Calculated properties

When O on As's site next to Si on Ga's site in zinc-blende GaAs (space group F-43m) (charge +1, spin 1/2, about C1 symmetry, nucleus: Si with 1 O at 1.62 Å and 3 As at 2.38 to 2.48 Å, part of the defect, 3.96 Å from the atom with the most spin) is calculated with r2SCAN on HSE06 geometries (remark: this charge is never the stable one), the spin density integrated over the atom's Voronoi cell is 0.012 electrons.

When monolayer AlGaSSe₂ in the α-In₂Se₃ structure (bottom to top: Se-Al-S-Ga-Se) (polar form: fourfold metal down, structure: reversed, fourfold metal up, lattice of the polar form) is calculated with r2SCAN+rVV10 (remark: not checked against measurements; the polar form has no barrier to reversal), the calculated band gap E_g is 1.76 eV.

When interstitial Pd in wurtzite CdSe (space group P63mc) is calculated with r2SCAN+rVV10 with HSE06 band edges (remark: a lower state may be missing; a further charge may be stable; a charge may not be stable), the maximum stable charge state, q_max is 2 e.

We ran DFT-PBEsol on an isolated S adatom on Ir(111) (remark: not checked against measurements) and found that its E_b of the adatom relative to the free atom (negative = bound) is -5.836 eV.

When a C atom (in C4H10NSi; bonded to 3 H and C; one of 2 alike) of reacted SiH3(NEt2) (split into C4H10NSi (on Rh) and 3 × H (on Rh)) on bare Rh(111) (coverage 1.01 per nm²) is calculated with PBEsol ΔSCF on r2SCAN+rVV10 geometries (remark: not checked against measurements; other products may be lower; the hole is probably overscreened in this small cell; a charge-transfer final state, so the main line may lie higher), the core-level C 1s binding-energy shift (relative to C bonded to 3 H and C in gaseous SiH3(NEt2), after adding the adsorbate-free surface's work function) is -0.68 eV.

We ran rev-vdW-DF2//r2SCAN+rVV10 on Ru(EtCp)2 adsorbed on hydroxylated monoclinic HfO2(-111), with 2.3 terminal OH, 2.3 bridging OH and 2.3 H2O per nm² (coverage 0.76 per nm², intact) (remark: not checked against measurements) and found that its E_ad (negative values indicate attraction to the surface) is -0.72 eV.

We ran optB88-vdW//rev-vdW-DF2 on the reaction HI* → H* + I* on Ru(0001) precovered with 1.3 hfac per nm² (1.59 nm² cell, hfac: hexafluoroacetylacetonate) (remark: the same calculation in rev-vdW-DF2 missed its lab check on clean surfaces' barriers; the clean surface's value is doubtful; the saddle is mainly another motion than the bond's breaking; the clean surface's cell may differ in width) and found that its ΔΔE_TS (covered − clean, each vs. gas phase) is -0.16 eV.

We ran ωB97M-V/C-PCM//B3LYP-D4 on the Si(GeH₃)₃-H cluster modelling SiGe, with its Si-H bond oxidized by H₂O₂ + F⁻ in aqueous solution (explicit solvation +3 H2O, 1 M etchant, components pre-bound, alternative to the lowest path located, stepwise oxidation) (remark: this method missed its lab check) and found that its ΔG‡ at 25 °C (maximum rise in G from the reactants or any prior minimum) is 126.2 kJ mol⁻¹.

When an O atom (bonded to 2 In and 2 Zn; 2.84 Å from the defect) at an O vacancy with one H 2.2 Å away (charge -1; as H on metal; the missing O was bonded to 2 In and 1 Zn; the metals nearest to the vacant site are Zn at 1.7 Å, In at 1.7 Å, In at 1.9 Å, Zn at 3.1 Å and Zn at 3.5 Å) in amorphous oxide of In and Zn in the atomic ratio 1:1 is calculated with DFT-r2SCAN (remark: such values missed their lab check; a learned potential made the glass; it may ionize in a larger cell; metals trap two of the electrons, and in HSE06 such forms are almost never as stable as charge +1), the C_Q(¹⁷O) is 1.47 MHz and the EFG tensor asymmetry is 0.50.

When an N atom (bonded to 1 Si at 1.78 Å, 1 Al at 1.99 Å and 2 Ga at 2.01 to 2.02 Å; bonded to the added Si; 1.3 Å into the Al0.25Ga0.75N from the interface at the metal face (0001) of Al0.25Ga0.75N) at a Ga dangling bond (backed by three N) with Si in place of the Ga (charge +1; spin moment 1 μB; 0.8 Å into the Al0.25Ga0.75N from the interface at the metal face (0001) of Al0.25Ga0.75N) in a stack of Al₀.₂₅Ga₀.₇₅N capped with SiO₂ on its polar surfaces is calculated with PBEsol ΔSCF on HSE06 geometries (remark: atoms' shifts narrowly missed their lab check; one small model of the interface), the initial-state contribution to the N 1s core-level shift relative to the same atom without the defect is 1.10 eV and the final-state relaxation contribution to the N 1s BE shift vs. the same atom with no defect is -0.03 eV.

We ran DFT-HSE06 on an yttrium-on-aluminum substitution in wurtzite aluminum nitride (space group P6₃mc) (charge +1, spin 1/2, about Cs symmetry, nucleus: N with 3 Al at 1.91 to 1.96 Å and 1 Y at 2.21 Å, with the most spin) and found that its ¹⁴N HFC principal value A_ii (lowest in magnitude) is -7.49 MHz, its ¹⁴N HFC principal value A_ii (second largest in magnitude) is -7.53 MHz, its principal ¹⁴N hyperfine coupling constant of largest magnitude is 90.0 MHz and its core spin-polarisation contribution to the ¹⁴N Fermi contact term is -32.5 MHz.

We ran B3LYP-D4/C-PCM on Ge-Si bond breaking by H2O, with assistance from NH₃, in the water-solvated Ge(SiH₃)₃-SiH₃ cluster model of SiGe (3 additional explicit water molecules, 1 M etchant, direct pathway without adduct formation) (remark: this method missed its lab check; ωB97M-V's barriers for Ge and SiGe are far above those from measured etch rates) and found that its ΔG(lower → upper point) at T = 25 °C using the barrier-determining pair from ωB97M-V is 190.2 kJ mol⁻¹.

We ran HSE06 ΔSCF on r2SCAN+rVV10 geometries on an F atom (bonded to C; one of 6 alike) of intact adsorbed hexafluoroacetylacetone (enol) on bare InP(110) (coverage 0.68 per nm²) (remark: not checked against measurements) and found that its core-level F 1s binding-energy shift relative to F bonded to C in gaseous Hhfac, a mean over 6 such atoms is -1.93 eV.

We ran TASK on N on O's site near the interface of Al2O3 on Al0.25Ga0.75N(0001) (2.8 Å into the amorphous Al2O3 from interface 1, the Ga face, (0001), of Al0.25Ga0.75N against Al2O3, at a site bonded to 4 Al) (remark: one site in one model; one charge is only metastable; the glass itself may hold the carrier; the same calculation in HSE06 missed its lab check) and found that its (+3/+2) charge transition level above the VBM of Al₀.₂₅Ga₀.₇₅N is -0.23 eV.

We ran r2SCAN on r2SCAN+rVV10 geometries on 2H-WSe2 (P63/mmc) with Br on 2.08% of the Se sites (6.7×10²⁰ cm⁻³) (bulk layered crystal, periodic array of neutral dopants, at the undoped r2SCAN+rVV10 lattice, no spin-orbit coupling) (remark: the same calculation in HSE06 missed its lab check) and found that its electron optical mass (pristine host, rigid-band model, same carrier concentration) is 0.572 m0 and its unscreened plasma energy of the undoped host in the rigid-band approximation at the same electron concentration is 1.27 eV.

When an O atom (bonded to 2 Ga and 1 Zn; 3.07 Å from the defect) at an O vacancy holding one H (charge +1; as H on metal; the missing O was bonded to 2 Ga and 1 Zn; nearest metals Ga at 1.8 Å, Ga at 2.7 Å, Zn at 3.0 Å, Zn at 3.5 Å and Ga at 3.6 Å) in amorphous oxide of Ga and Zn in the atomic ratio 1:1 is calculated with LAK on r2SCAN geometries (remark: such values missed their lab check; a learned potential made the glass), the C_Q(¹⁷O) is 5.09 MHz.

When the reaction N-H* + Ni(acac)2 → N-Ni(acac)* + Hacac (first ligand exchange) on β-Si3N4(0001) with 6.0 NH2 and 6.0 NH per nm² (1.50 nm² cell) is calculated with r2SCAN+rVV10, the new Ni-N bond length in the product is 1.85 Å.

We ran DFT-HSE06 on a substitutional hafnium impurity in diamond (carbon) (minimum-energy configuration at every charge state) and found that its thermodynamic transition level ε(+1/0) relative to the valence band maximum at a hydrostatic volumetric strain of -1.5% is 0.513 eV, its thermodynamic transition level ε(+1/0) relative to the valence band maximum at a hydrostatic volumetric strain of +1.5% is 0.499 eV, its thermodynamic transition level +1/0 above the valence band edge for -2% biaxial strain on (001), in the most stable defect orientation is 0.446 eV, its thermodynamic transition level +1/0 above the valence band edge for +2% biaxial strain on (001), in the most stable defect orientation is 0.317 eV, its thermodynamic transition level (+1/0) relative to the valence band maximum, uniaxial stress along [110] giving -1% strain, energetically preferred orientation is 0.479 eV and its thermodynamic transition level (+1/0) relative to the valence band maximum, uniaxial stress along [110] giving +1% strain, energetically preferred orientation is 0.493 eV.

We ran DFT-r2SCAN on Au migration along the Ti-terminated Rh(111)/TiN(111) coincidence interface (16:13 coincidence cell, rotation angle 13.9°, TiN strained by -0.4% and -0.4%) (remark: this method missed its lab check; an idealized interface; metastable, as the host can rebuild around the defect) and found that its diffusion activation energy along [1̄01], including any defect formation is 3.11 eV, its diffusion activation energy along [12̄1], including any defect formation is 3.11 eV, its change in diffusion activation energy from bulk to boundary (direction of lowest activation energy) is -0.33 eV and its minimum Q_gb plus segregation energy, relative to lattice diffusion is -0.66 eV.

We ran ωB97X-D3(BJ) on the gas-phase ligand exchange Ir(EtCp)(CO)2 + AlH3 → IrH(CO)2 + AlH2(EtCp) and found that its length of the newly formed Ir–H bond in the first product is 1.54 Å, its Mayer's bond order for the new iridium-hydrogen bond in the first-listed product is 0.97, its Hirshfeld atomic charge of iridium in product 1 is -0.01 e, its interatomic distance R(Al-C) of the newly created bond in the second product is 2.22 Å, its Mayer bond order (MBO) of the newly formed Al–C bond in the second product is 1.87 and its net charge on Al in the second product from Hirshfeld population analysis is 0.39 e.

We ran HSE06 at r2SCAN's lattice on the complex formed by a fluorine-on-nitrogen substitution and an indium-on-gallium substitution in wurtzite gallium(III) nitride (space group P6₃mc) (charge +2, Cs symmetry, atom: the defect's F, with 3 Ga and 1 In as neighbours) and found that its highest single-atom vibrational wavenumber in a 72-site cell with one k-point and all other atoms frozen is 295 cm-1.

When inward diffusion of N at the Sc-terminated ScSi(010) surface (axes c < a < b, the most weakly bound atom of an adsorbed layer of 10.3 N atoms/nm² (6 per cell), with the others left on the surface, from its most stable site up to 2.15 Å deep to that 2.15 to 4.3 Å deep) is calculated with rev-vdW-DF2 + harmonic transition-state theory (remark: not checked against measurements), the rate constant at 200 °C expressed as log₁₀(k/s⁻¹) is -1.4, the rate constant at 300 °C expressed as log₁₀(k/s⁻¹) is 1.1 and the rate constant at 400 °C expressed as log₁₀(k/s⁻¹) is 2.9.

We ran DD-r2SCAN on a ruthenium-on-titanium substitution in antiferrodistortive STO (net magnetization 2 μB (q = 0), 1 μB (q = -1)) (remark: depends on the cell's size; may include a distortion of the host itself) and found that its ΔQ (0/-1) is 1.53 amu^½ Å and its maximum atomic displacement between charge states 0 and -1 is 0.09 Å.

We ran PBE0-D3(BJ) on r2SCAN+rVV10 geometries on one Kr atom in MgAl₂O₄ in the amorphous state (remark: not checked against measurements; a learned potential made the glass) and found that its solution energy E_sol at the lowest-energy site (gas-phase reference, negative = bound, median over 5 simulation cells) is 1.97 eV.

When gaseous InCp3 (name: tris(cyclopentadienyl)indium) is calculated with binary-encounter-Bethe (BEB) theory on Hartree-Fock orbitals with an ωB97M-V threshold (remark: not checked against measurements), the electron energy at the peak of the ionisation cross section is 73 eV.

When a silver-on-aluminum substitution in alpha-aluminum oxide (space group R3̄c) (charge -1, spin 1/2, about C1 symmetry, nucleus: O with 3 Al at 1.81 to 1.95 Å and 1 Ag at 2.02 Å, 2.02 Å from the atom with the most spin) is calculated with r2SCAN on HSE06 geometries (remark: the sign means little, as η is near 1), the ¹⁷O quadrupole coupling constant is 2.53 MHz.

We ran DFT-r2SCAN on a Si dangling bond (backed by two Si and one O) with added H near the interface of SiO2 on Si(001) under 1.5% biaxial tension (0.8 Å deep in Si, measured from interface 2) (remark: one site in one model; this method missed its lab check) and found that its silicon-hydrogen bond length, charge state 0 is 1.466 Å, its ω_e of the Si-H stretch, charge state 0 is 2338 cm-1, its anharmonic Si-H stretch vibration wavenumber, q = 0 is 2282 cm-1, its harmonic ν(Si-D) at q = 0 is 1682 cm-1 and its anharmonic ν(Si-D), q = 0 is 1653 cm-1.

When an In vacancy near the interface of HfO₂ on In-terminated InAs(001) (6.7 Å into the InAs from interface 2, the lower cation-terminated (001) face of InAs against HfO2, at a site bonded to 4 As) is calculated with TASK (remark: one site in one model; shallow levels aren't counted; the defect moves or rebonds away from this site), the energetically favoured charge state with E_F at the top of the InAs valence band is 1 e and the stable charge q at the InAs conduction-band edge Fermi level position is -3 e.

When the complex formed by a substitutional boron impurity and a substitutional sulfur impurity in diamond cubic silicon (minimum-energy configuration at every charge state) is calculated with DD-r2SCAN, the relaxation volume ΔV_rel of the 0 charge state is -12.4 Å3, the dE_f/dε for biaxial strain in the (001) plane, tension positive, q = 0 is 97 meV/%, the strain derivative of the defect formation energy for uniaxial stress along [110] (tensile strain positive), charge state 0, minimum over defect orientations is -4 meV/% and the rate of change of the formation energy with uniaxial-stress tensile strain along [110], q = 0, highest value over orientations is 94 meV/%.

When the etch step (*Ge)2(*SiH)Ge• + Cl2(g) → (*Ge)2(*SiH)GeCl + Cl(g) (the dangling bond taking Cl from Cl2) on Si₀.₅Ge₀.₅(100)-2×1 with one H saturating the dangling bond of each dimer atom (simulation box with 1.22 nm² in-plane area) is calculated with HSE06-D3(BJ)//r2SCAN+rVV10 with a ωB97M-V cluster correction (remark: r2SCAN+rVV10 missed its lab check on barriers; no saddle was found; one random arrangement of the alloy; other bonds change too; semilocal DFT tends to lower or remove radicals' barriers; the barrier from the intact adsorbed state is unknown), the ΔE_overall (maximum of later-state minus earlier-state energy, incl. desorption) is 1.60 eV.

When a top Fe atom (originally bonded to 5 Cl) carrying 2 CH3CN on (101̄4) facet of FeCl₂ (periodic surface cell, 1.50 nm² in area) is calculated with r2SCAN+rVV10, the Fe Bader charge is 1.40 e, the sum of the Bader charges of the ligands is 0.03 e, the Δz(Fe), outward positive is 1.31 Å, the minimum Fe-surface bond length is 2.24 Å and the remaining surface coordination of the Fe atom, ligands excluded is 2.

When Ag on Pt's site in PtAl2 (space group Fm-3m) (rich limits set by the pure elements or spontaneous vacancies, ignoring other compounds) is calculated with RPBE on r2SCAN geometries (remark: not checked against measurements), the heat of solution of bulk silver at the Pt-rich limit is 2.58 eV and the heat of solution of bulk silver at the Al-rich limit is -0.06 eV.